Computed values

Calculations on chlorine on the oxygen site (Cl_O) in Mo2O4(P2O7) (space group No. 62) (site 4c at 0.05 0.25 0.08) with r2SCAN with HSE06 band edges yield a number of unpaired electrons (q = +1) of 0.00 and a number of unpaired electrons (q = 0) of 1.